Simulation summary

According to RPBE//rev-vdW-DF2, the reaction CH3C(C)CHC(CH2)CH2* + O* → CH3C(C)CC(CH2)CH2* + OH* on Ru(10-15) (remark: not checked against measurements) has an energy change of the surface reaction, each species adsorbed on its own of 0.49 eV. At the rev-vdW-DF2 level, scission of surface-bound CHNH₂ into surface-bound NH₂ and CH on Mo(111) (remark: not checked against measurements) shows an energy change of the surface reaction, each species adsorbed on its own of -1.27 eV.